First-principles data

Within r²SCAN, a neutral missing selenium atom (site 1 of 3) in a sheet of Nb2 Pd1 S3 Se3 (simulation box of 27 atoms) is found to have a height between the outermost atoms of 3.581 Å, a mean outward shift of the defect site's first shell of neighbours of 0.093 Å and a largest shift of a host atom of 0.197 Å.

Within r²SCAN, I substituting for Se in Zn2SeTe (R3m) (1 in 7) is found to have a theoretical widest gap near the Fermi level of 1.109 eV and a theoretical gap between filled and empty levels of 0.000 eV. Experimentally, undoped ZnSe0.5Te0.5 (alloy, F-43m) has a band gap of 2.3 eV.